Computed values

BeZnSi₂As₄ in I-4, no. 82, In-on-Zn substitution, 1 in 4 | DFT-r2SCAN | a: 5.505 Å | unit-cell parameter c: 10.82 Å | mean dopant–neighbour distance over the 4 closest atoms: 2.581 Å | atomic volume change ΔΩ/Ω0: 1.466 %
Pb₅SnS₃Se₃ in Pmm2, no. 25, P-on-S substitution (site 1 of 3), 1 in 12 | DFT-r2SCAN | a: 4.254 Å | unit-cell parameter b: 6.061 Å | unit-cell parameter c: 12.84 Å | mean dopant–neighbour distance over the 6 closest atoms: 2.907 Å | atomic volume change ΔΩ/Ω0: -1.093 %